DFT results

Ti2ZnGa3 in Cmmm, (131) surface / RPBE / adsorption energy of whole CO in RPBE -1.48 eV